## monoclinic HfO2 [P21/c], In on Hf's site next to In on Hf's site, charge -1, spin 1/2, about C1 symmetry
DD-PBE0 on HSE06 geometries results
remark: this charge is never the stable one
total spin population on the Hf atoms: -0.02 electrons
total spin population on the In atoms: -0.01 electrons
total spin population on the O atoms: 1.02 electrons